Computed values

| Crystal | Symmetry | Method | Spontaneous polarization [μC/cm2] | measured |
|---|---|---|---|---|
| orthorhombic potassium arsenate monobasic | - | r2SCAN+rVV10, at 0 K, by one route | 6.9 | spontaneous polarisation = 5 μC/cm² (maximum value, below Curie temperature) |
| NaBiTi2O6 | Amm2 | r2SCAN, at 0 K, by one route | 92.0 | Bi0.5Na0.5TiO3 (alloy, rhombohedral perovskite, R3c): spontaneous polarisation = 40 μC/cm² (298 K, approximate) |
| orthorhombic cadmium niobate (Cd$_{2}$Nb$_{2}$O$_{7}$) | Ima2, #46 | r2SCAN, at 0 K, by one route | 30.3 | Cd2Nb2O7 (phase not stated): spontaneous polarisation = 6 μC/cm² (88 K, approximate) |
| Li3CuBr3Cl | P3m1 | r2SCAN+rVV10, at 0 K, by one route | 27.7 | - |
| rhombohedral phosphorus(III) iodide (PI$_{3}$) | R3, #146 | r2SCAN+rVV10, at 0 K, by one route | 51.7 | - |
| trigonal V$_{2}$Ta$_{3}$Rb$_{3}$O$_{14}$ | P31m, #157 | r2SCAN, at 0 K, by one route | 53.7 | - |
| NaLi2NbSe4 | C2/m | r2SCAN+rVV10, at 0 K, by one route | 0.0 | - |
| tetragonal BiMgNa | P4/nmm, #129 | r2SCAN+rVV10, at 0 K, by one route | 0.0 | - |